Calculated properties

With LAK on r2SCAN geometries, we obtain for a Zn atom (bonded to 4 O; 3.72 Å from the defect) at interstitial H (charge -1; as a hydroxyl; nearest metals Ga at 2.5 Å, Zn at 2.5 Å, In at 2.6 Å, In at 2.6 Å and Zn at 3.3 Å) in a-InGaZnO$_{4}$ model prepared by cooling at 3 K/ps (remark: such values missed their lab check; a learned potential made the glass; it may ionize in a larger cell; metals trap two of the electrons, and in HSE06 such forms are almost never as stable as charge +1) a ⁶⁷Zn NMR quadrupolar coupling parameter C_Q of 16.3 MHz.